formula, space group, system, method, density of states within about 0.4 eV of the Fermi level [states/eV per atom]
tetragonal WTaO₄, #113, "Cl on the O site (ClO) (next to 2 Ta and 1 W), 1 in 16", LDA, 0.332